Simulation summary

Formula	Symmetry	Method	Result
KSr$_2$PuO$_6$	P2$_1$/c, no. 14	DFT-HSE06	calculated band-gap energy 3.41 eV
C$_{10}$H$_6$Br$_4$Cl$_2$CuN$_2$	C2/c, no. 15	r2SCAN+rVV10	conduction-band effective mass 49.00 m_e